With MACE-MPA-0+D3(BJ) (machine-learned potential), we obtain for P<sub>2</sub>SnZn (space group Fdd2, No. 43) a volume of 22.6 Å³ per atom.
With Stillinger-Weber (force field), we obtain for Cd<sub>2</sub>HgS<sub>2</sub>Se (space group P3m1, No. 156) a volume of 25.8 Å³ per atom.